Computed values

monoclinic ZrO2 (P2_1/c, monoclinic), C-on-O substitution next to a F-on-O substitution, charge 0, spin 1/2, on the O site with 4 Zr at a mean 2.21 Å and the O site with 3 Zr at a mean 2.09 Å, about C1 symmetry, nucleus: O with 4 Zr at 2.15 to 2.30 Å, 2.59 Å from the atom with the most spin by PBEsol on HSE06 geometries (remark: this charge is never the stable one) → a_iso(¹⁷O) -17.7 MHz, ¹⁷O anisotropic HFCC A_aniso (A∥ = A_iso + 2A_aniso) -10.8 MHz, eQV_zz/h at the ¹⁷O nucleus -1.28 MHz, local spin population from Voronoi analysis 0.073 electrons
monoclinic HfO2 (P2_1/c, monoclinic), N-on-O substitution next to a Sc-on-Hf substitution, charge -1, spin 1/2, on the O site with 4 Hf at a mean 2.20 Å, about C1 symmetry, nucleus: O with 2 Hf at 2.04 to 2.10 Å and 1 Sc at 2.07 Å, 2.63 Å from the atom with the most spin, mean of 2 alike by PBEsol on HSE06 geometries (remark: this charge is never the stable one) → a_iso(¹⁷O) -11.6 MHz, ¹⁷O anisotropic HFCC A_aniso (A∥ = A_iso + 2A_aniso) -7.88 MHz, local spin population from Voronoi analysis 0.049 electrons
θ-Al2O3 (C2/m), Ga on Al's site next to N on O's site, charge 0, spin 1/2, on the Al site with 4 O at a mean 1.77 Å and the O site with 3 Al at a mean 1.79 Å, about C1 symmetry, nucleus: O with 3 Al at 1.75 to 1.88 Å, 2.85 Å from the atom with the most spin by PBEsol on HSE06 geometries → a_iso(¹⁷O) -1.30 MHz, ¹⁷O anisotropic HFCC A_aniso (A∥ = A_iso + 2A_aniso) -2.88 MHz, eQV_zz/h at the ¹⁷O nucleus 2.74 MHz, local spin population from Voronoi analysis 0.016 electrons
anatase TiO2, Cr-on-Ti substitution, charge -1, spin 3/2, about D2d symmetry, nucleus: O with 2 Ti at 1.87 to 1.95 Å and 1 Cr at 1.97 Å, 1.97 Å from the atom with the most spin, mean of 4 alike by r²SCAN on HSE06 geometries (remark: in a test radical the isotropic part was over 25% off the all-electron value) → a_iso(¹⁷O) -0.01 MHz, ¹⁷O anisotropic HFCC A_aniso (A∥ = A_iso + 2A_aniso) 0.81 MHz
ordered Hf0.5Zr0.5O2 (Pc, monoclinic), W-on-Hf substitution next to the H interstitial, polar orthorhombic phase, Hf and Zr in alternate (001) planes, charge 0, spin 1/2, about C1 symmetry, nucleus: O with 1 W at 2.05 Å, 1 H at 2.06 Å, 1 Hf at 2.09 Å and 1 Zr at 2.21 Å, 2.05 Å from the atom with the most spin by r²SCAN on HSE06 geometries (remark: in a test radical the isotropic part was over 25% off the all-electron value) → a_iso(¹⁷O) -1.66 MHz, ¹⁷O anisotropic HFCC A_aniso (A∥ = A_iso + 2A_aniso) -6.12 MHz
tetragonal SrTiO3, Ir-on-Ti substitution, charge +1, spin 1, about C1 symmetry, nucleus: O with 1 Ir at 1.96 Å, 1 Ti at 2.00 Å and 2 Sr at 2.65 to 2.75 Å, 1.96 Å from the atom with the most spin, mean of 2 alike by DD-PBE0 on HSE06 geometries (remark: some of the distortion may be the host's own) → a_iso(¹⁷O) -1.73 MHz, ¹⁷O anisotropic HFCC A_aniso (A∥ = A_iso + 2A_aniso) -5.70 MHz, eQV_zz/h at the ¹⁷O nucleus -6.02 MHz, local spin population from Voronoi analysis 0.066 electrons
hafnon (HfSiO4), Y-on-Hf substitution next to the H interstitial, charge +1, spin 1/2, about C1 symmetry, nucleus: O with 1 Si at 1.68 Å, 1 Hf at 2.18 Å and 1 Y at 2.63 Å, with the most spin by DD-PBE0 on HSE06 geometries → a_iso(¹⁷O) -55.4 MHz, ¹⁷O anisotropic HFCC A_aniso (A∥ = A_iso + 2A_aniso) -95.6 MHz, eQV_zz/h at the ¹⁷O nucleus -10.3 MHz, local spin population from Voronoi analysis 0.604 electrons
β-Ga2O3 (C2/m, monoclinic), C-on-O substitution next to a Sn-on-Ga substitution, charge 0, spin 1/2, on the Ga site with 6 O at a mean 2.00 Å and the O site with 3 Ga at a mean 1.87 Å, about Cs symmetry, nucleus: O with 4 Ga at 1.89 to 2.09 Å, 2.98 Å from the atom with the most spin, mean of 2 alike by DD-PBE0 on HSE06 geometries (remark: this charge is never the stable one) → a_iso(¹⁷O) -4.33 MHz, ¹⁷O anisotropic HFCC A_aniso (A∥ = A_iso + 2A_aniso) -1.39 MHz, eQV_zz/h at the ¹⁷O nucleus -1.63 MHz, local spin population from Voronoi analysis 0.007 electrons
hexagonal La2O3 (P-3m1), Co on La's site, charge +2, spin 3, about Cs symmetry, nucleus: O with 1 Co at 1.79 Å and 3 La at 2.61 to 2.77 Å, 1.79 Å from the atom with the most spin by PBEsol on HSE06 geometries (remark: a lower, rearranged state exists; not a gapped ground state in this method) → a_iso(¹⁷O) -7.99 MHz, ¹⁷O anisotropic HFCC A_aniso (A∥ = A_iso + 2A_aniso) 1.46 MHz, eQV_zz/h at the ¹⁷O nucleus 1.98 MHz, local spin population from Voronoi analysis 0.470 electrons
tetragonal GeO2, Al-on-Ge substitution next to a Ga-on-Ge substitution, charge 0, spin 1, about Cs symmetry, nucleus: O with 2 Ge at 1.86 to 1.88 Å and 1 Al at 1.87 Å, 2.62 Å from the atom with the most spin, mean of 2 alike by DD-PBE0 on HSE06 geometries → a_iso(¹⁷O) -2.02 MHz, ¹⁷O anisotropic HFCC A_aniso (A∥ = A_iso + 2A_aniso) -2.67 MHz, eQV_zz/h at the ¹⁷O nucleus 6.28 MHz, local spin population from Voronoi analysis 0.027 electrons